* Ba2InPuO6 (No. 2): r2SCAN meta-GGA convex hull distance ΔE_hull 0.0 meV/atom, crystal binding energy relative to isolated atoms 5.54 eV per atom, theoretical density 7.78 g cm⁻³, DFT+SOC formation energy -2.905 eV per atom